First-principles data

TcAg₂Br₆ (R3̄)
functional: r2SCAN+rVV10
basal-plane hole effective mass: 3.4 mₑ
c-axis hole effective mass: 7.9 mₑ